formula, system, method, remark, ²⁹Si a_iso [MHz], axial spin-dipolar term b of the ²⁹Si A-tensor (A∥ = a_iso + 2b) [MHz]
c-Si, "point defect Rh_Si, charge 0, spin 1/2, about C3v symmetry, nucleus: Si with 4 Si at 2.35 to 2.36 Å, 6.06 Å from the atom with the most spin, mean of 3 alike", r2SCAN on HSE06 geometries, sensitive to the k-mesh; the isotropic part lacks core polarization, -38.0, -4.98